First-principles data

| Formula | Case | Method | Remark | Result |
|---|---|---|---|---|
| Ge–O scission in GeH3-OH by HCl(aq) | 3 further explicit waters, etchant at 1 mol/L, its parts already together, associative path | ωB97M-V/SMD//B3LYP-D4 | this method missed its lab check | free energy of the pre-reaction complex with respect to the isolated reactants at 25 °C 8.0 kJ/mol; Gibbs energy change at 25 °C on going from the separated reactants to transition state 1 (Ge-Cl formation accompanied by 2 H transfers) 26.4 kJ/mol; Gibbs free energy of the intermediate (adduct) relative to the separated reactants at 25 °C -4.2 kJ/mol; Gibbs free energy of the product complex relative to the separated reactants at 25 °C -6.3 kJ/mol |
| aqueous cleavage of the Si-O bond of Si(OSiH3)2(SiH3)-OSiH3 (a cluster model of silicon's native oxide) by HF with H3O⁺ | 3 further explicit waters, etchant at 1 mol/L, its parts already together, associative path | ωB97M-V/SMD//B3LYP-D4 | this method missed its lab check | free energy of the pre-reaction complex with respect to the isolated reactants at 25 °C 40.7 kJ/mol; Gibbs energy change at 25 °C on going from the separated reactants to transition state 1 (Si-F formation accompanied by 3 H transfers) 63.0 kJ/mol; ΔG(INT1, adduct) at 25 °C relative to separated reactants 45.2 kJ/mol; free energy of intermediate 2 (an adduct) with respect to the isolated reactants at 25 °C 44.5 kJ/mol; relative free energy of TS2 at 25 °C (Si-O cleavage, separated reactants taken as zero) 52.6 kJ/mol; Gibbs free energy of the product complex relative to the separated reactants at 25 °C 22.3 kJ/mol |
| splitting of the silicon–hydrogen bond of Si(GeH3)(OH)2–H (a cluster mimicking SiGe) by the HF2⁻ anion in water | 3 further explicit waters, etchant at 1 mol/L, associative path | r2SCAN-D4/SMD//B3LYP-D4 | this method missed its lab check | free energy of the pre-reaction complex with respect to the isolated reactants at 25 °C 3.6 kJ/mol; Gibbs energy change at 25 °C on going from the separated reactants to transition state 1 (Si-F formation accompanied by 2 H transfers) 43.6 kJ/mol; Gibbs free energy of the intermediate (adduct) relative to the separated reactants at 25 °C 20.1 kJ/mol; relative Gibbs energy of TS2 (Si-H cleavage and H transfer, 25 °C, separated reactants = 0) 35.1 kJ/mol; Gibbs free energy of the product complex relative to the separated reactants at 25 °C -96.1 kJ/mol |
| hydrolytic splitting of the B(OH)2-OSi(OH)3 cluster (borosilicate glass model) at its B-O linkage by H3O⁺ in acidic aqueous solution | 1 further explicit water, etchant at 1 mol/L, associative path | DLPNO-CCSD(T)/CBS//B3LYP-D4 plus ωB97M-V/SMD solvation | this method missed its lab check; with so few waters the separated reactants lie too high, so the etchant seems too reactive | free energy of the pre-reaction complex with respect to the isolated reactants at 25 °C 20.9 kJ/mol; ΔG‡(TS1) vs. separated reactants (B–O formation, 25 °C) 59.5 kJ/mol; ΔG(INT1, adduct) at 25 °C relative to separated reactants 51.2 kJ/mol; free energy of intermediate 2 (an adduct) with respect to the isolated reactants at 25 °C 74.2 kJ/mol; Gibbs free energy change from the isolated reactants to the third transition state (coupled B-O cleavage and H transfer) at 25 °C 79.4 kJ/mol; Gibbs free energy of the product complex relative to the separated reactants at 25 °C 31.6 kJ/mol |
| Si-Si scission by HF2⁻(aq) (Si model cluster: Si(SiH3)3-SiH3) | 3 further explicit waters, etchant at 1 mol/L, associative path | ωB97M-V/C-PCM//B3LYP-D4 | this method missed its lab check | free energy of the pre-reaction complex with respect to the isolated reactants at 25 °C 37.7 kJ/mol; Gibbs energy change at 25 °C on going from the separated reactants to transition state 1 (Si-F formation accompanied by 2 H transfers) 76.7 kJ/mol; Gibbs free energy of the intermediate (adduct) relative to the separated reactants at 25 °C 73.8 kJ/mol; ΔG‡ measured from the separated reactants at 25 °C (TS2: Si–Si scission and H transfer) 137.1 kJ/mol; Gibbs free energy of the product complex relative to the separated reactants at 25 °C -28.1 kJ/mol |
| NH3-promoted aqueous-phase hydrolysis of the In-P linkage in the In(OH)2(H2O)-PH2 cluster representing InP | 3 further explicit waters, etchant at 1 mol/L, hydrolysis | PBE0-D3(BJ)/SMD//B3LYP-D4 | this method missed its lab check; includes the metal's uptake of water; the metal may hold too few waters | free energy of the pre-reaction complex with respect to the isolated reactants at 25 °C -19.8 kJ/mol; free energy ΔG at 25 °C of the first activated complex, for transfer of H, taking the separated reactants as zero 70.3 kJ/mol; free energy of the intermediate with respect to the isolated reactants at 25 °C (bond unbroken, no new group on the metal center except water) 32.0 kJ/mol; Gibbs free energy of the product complex relative to the separated reactants at 25 °C 25.1 kJ/mol |
| splitting of the silicon–hydrogen bond of Si(GeH3)3–H (a cluster mimicking SiGe) by the OH⁻ anion in water | 3 further explicit waters, etchant at 1 mol/L, associative path | ωB97M-V/C-PCM//B3LYP-D4 | this method missed its lab check | free energy of the pre-reaction complex with respect to the isolated reactants at 25 °C 41.9 kJ/mol; ΔG‡(TS1) vs. separated reactants (Si–O formation, 25 °C) 46.0 kJ/mol; ΔG(INT1, adduct) at 25 °C relative to separated reactants 15.7 kJ/mol; relative free energy of TS2 at 25 °C (Si-H cleavage, separated reactants taken as zero) 74.6 kJ/mol; free energy of intermediate 2, with the bond cleaved and a new group on the centre, relative to the isolated reactants at 25 °C 63.3 kJ/mol; Gibbs free energy of the product complex relative to the separated reactants at 25 °C -61.4 kJ/mol |
| oxidation of the Ge–H bond in GeH3-H by peracetic acid in aqueous solution | 3 further explicit waters, etchant at 1 mol/L, one-step oxidation | r2SCAN-D4/SMD//B3LYP-D4 | this method missed its lab check | free energy of the pre-reaction complex with respect to the isolated reactants at 25 °C 21.5 kJ/mol; ΔG‡ relative to separated reactants (Ge-O and H-O forming, Ge-H and O-O breaking, 25 °C) 71.7 kJ/mol; Gibbs free energy of the product complex relative to the separated reactants at 25 °C -334.1 kJ/mol |